First-principles data

Q: What does PW91 give for the (11-20) rhombohedral ordered Mg0.4Zn0.6S0.6Se0.4 surface (R3m) (3.9 Å thick) (remark: doubtful: it includes the strain energy of another functional's geometry)?
A: The surface formation energy is 0.4 J/m2.

Q: What does r2SCAN give for the (11-20) trigonal N2TaW surface (P3m1) (6.1 Å thick) (remark: doubtful: it includes the strain energy of another functional's geometry)?
A: The surface formation energy is 1.2 J/m2.